Simulation summary

We ran SevenNet-0 (machine-learned potential) on SrMg2AgSi [I4mm] and found that its elastic tensor component C44 is 16.86 GPa, its νH is 0.323, its longitudinal acoustic velocity (polycrystalline average) is 4.069 km s⁻¹, its polycrystalline transverse sound velocity is 2.081 km s⁻¹ and its Debye temperature from elastic constants is 240.0 K.
We ran DFT-PBEsol on In2GaAs3 [C2/m, #12] (+1% (001) biaxial strain) and found that its cell length a is 5.727 Å, its cell parameter along the b axis is 5.598 Å, its lattice constant c is 16.55 Å, its crystal density is 6.564 g/cm3, its average nearest-neighbor distance is 2.659 Å and its shortest bond length from Ga to its first coordination sphere is 2.717 Å.